First-principles data

compound	case	theory	minimum bond distance r$_{min}$(Ru–Ru) [angstrom]	max. Ru-Ru bond distance [angstrom]	length of the Ru-N bond to the adsorbed species [angstrom]
Ru(0001) with one hcp-bound O atom per four top-layer Ru atoms (2×2 periodicity)	surface Ru atom (bonded to 9 Ru, and to N of the adsorbate; 1.1 Å below the adsorbate-free surface's top heavy atom) beside intact adsorbed HNEt2, areal coverage of 0.99 per square nanometer	r²SCAN+rVV10	2.62	2.73	2.31